Computed values

At the r2SCAN+U level, CoSn2O5 (space group Cmcm) shows a net spin moment of 0.0 μ_B/atom.